Calculated properties

Task: estimate the MS2 result for a neutral Mg interstitial (Mg_{i}) in half-Heusler MgPtSn (24-atom supercell).
Answer: density of electronic states g(E) within roughly 0.4 eV on either side of the Fermi level 0.396 states/eV per atom

Q: What does HSE03+SOC give for the (110) surface plane of tetragonal CaLa2Mg in P4/mmm, #123 (5.7 Å slab) (remark: doubtful)?
A: The density of electronic states g(E) within roughly 0.2 eV on either side of the Fermi level is 0.907 states/eV per atom.

Q: What does DFT-r2SCAN give for the (110) surface of SrNiAl2 in Cmcm (7.7 Å film)?
A: The specific surface energy is 1.13 J m⁻².

Task: estimate the DFT-HSE06 result for a W substitutional on vanadium (W_{V}) in tetragonal As4Cd2InV in I-4, #82 (substitution level 1/4).
Answer: density of electronic states g(E) within roughly 0.4 eV on either side of the Fermi level 0.202 states/eV per atom

Task: estimate the DFT-PBEsol result for the (11-20) surface plane of hexagonal GeHf4N2P in P-6m2, #187 (4.9 Å slab).
Answer: calculated bandgap energy 0.00 eV

Q: What does r2SCAN+D4 give for BaSrTe2 in R3m?
A: The volume per atom is 40.4 Å^3/atom.

Task: estimate the DFT-HSE06 result for the (11-20) surface plane of trigonal F6LiRbRu in P312, #149 (10.6 Å slab).
Answer: conduction band minimum below the vacuum level 5.48 eV

Q: What does r2SCAN+D3(BJ) give for a Bi substitutional on Hf (BiHf) in rhombohedral HfPt2S6 in R-3, #148 (substitution level 1/4) (remark: doubtful: the moment doesn't fit the electron count, so bands are partly filled on this k-mesh)?
A: The total magnetic moment per cell is 0.756 Bohr magnetons and the maximum site-projected spin moment is 0.079 Bohr magnetons.